Computed values

Task: estimate the r²SCAN result for rhombohedral Fe₃SnGe in R3̄m, rhombohedral.
Answer: formation energy 0.01 eV per atom

Task: estimate the r²SCAN result for monoclinic Y₆N₇ in Cm, monoclinic.
Answer: formation energy -1.68 eV per atom

Q: What does r²SCAN give for Ba2Cu2ThSe5 in C2/m?
A: The formation energy is -1.68 eV per atom.

Q: What does r²SCAN give for cubic TiFe₄Si₃ in Im3̄m, cubic?
A: The formation energy is -0.41 eV per atom.

Q: What does r²SCAN give for hexagonal RbHf₅N₆ in P6₃/mmc, hexagonal?
A: The formation energy is -1.71 eV per atom.

Task: estimate the r²SCAN result for hexagonal Hf₂Zr₃Si₃ in P6₃/mcm, hexagonal.
Answer: formation energy -0.84 eV per atom

Q: What does r2SCAN+rVV10 give for rhombohedral Sr₇V₄O₁₇ in R3̄m, rhombohedral?
A: The formation energy is -3.09 eV per atom.

Task: estimate the r²SCAN result for rhombohedral NiV₃O₆ in R3, rhombohedral.
Answer: formation energy -2.37 eV per atom

Q: What does HSE06+D3 give for tetragonal AgBe₂InTe₄ in I4̄2m, tetragonal?
A: The formation energy is -0.32 eV per atom.

Task: estimate the r²SCAN result for monoclinic Y₄NiTe₃ in P2/c, monoclinic.
Answer: formation energy -1.26 eV per atom

Q: What does r2SCAN+U give for orthorhombic CaMn₂O₄ in Fdd2, orthorhombic?
A: The formation energy is -2.42 eV per atom.

Q: What does r²SCAN give for orthorhombic Ta₃NbNi₂ in Cmmm, orthorhombic?
A: The formation energy is -0.23 eV per atom.

Task: estimate the r2SCAN+rVV10 result for tetragonal Li₂MgSiTe₄ in I4̄2m, tetragonal.
Answer: formation energy -0.72 eV per atom

Task: estimate the r²SCAN result for orthorhombic Mg₂TaBO₆ in Pnma, orthorhombic.
Answer: formation energy -3.00 eV per atom

Q: What does r²SCAN give for trigonal GaSiAsO₆ in P312, trigonal?
A: The formation energy is -2.03 eV per atom.

Task: estimate the r2SCAN+rVV10 result for TcSi7Se8S7F in P1.
Answer: formation energy -0.62 eV per atom